DFT results

## La$_{6}$Ni$_{4}$N$_{6}$SbP$_{3}$ in No. 38
r²SCAN+rVV10 results
remark: doubtful: it includes the strain energy of another functional's geometry
mixing energy relative to La$_{3}$Ni$_{2}$N$_{3}$P$_{2}$ and La$_{3}$Ni$_{2}$N$_{3}$Sb$_{2}$ in the I4/mmm structure: 12.44 meV/atom